First-principles data

interface of In0.8125Ga0.1875As0.6875P0.3125 with In0.375Al0.625As0.75P0.25 grown on InP(001)
functional: HSE06 + SOC
conduction band lineup (In0.375Al0.625As0.75P0.25 measured from In0.8125Ga0.1875As0.6875P0.3125): 0.775 eV
valence band lineup (In0.8125Ga0.1875As0.6875P0.3125 measured from In0.375Al0.625As0.75P0.25): 0.247 eV
theoretical energy gap of In0.8125Ga0.1875As0.6875P0.3125: 0.728 eV
theoretical energy gap of In0.375Al0.625As0.75P0.25: 1.75 eV